Computed values

With r2SCAN, we obtain for K₂NiAlF₇ [Imma] a magnetic moment of 0.00 μ_B/atom.

Calculations on PbRuO₄ [Cmmm] (P = 12 GPa) with LDA yield a magnetic moment of 0.00 μ_B/atom.